Computed values

Within r²SCAN, sodium diffusing by the vacancy mechanism in hexagonal vanadium aluminum carbide in P6_3/mmc (substituting for Al, as a complex with a vacant Al site) is found to have a local magnetic moment on Na in the transition state of 0 μB, a saddle-point relaxation volume of 8.1 Å3, a shortest Na-V interatomic distance at the saddle point of 2.71 Å and a shortest Na-Al interatomic distance at the saddle point of 2.83 Å.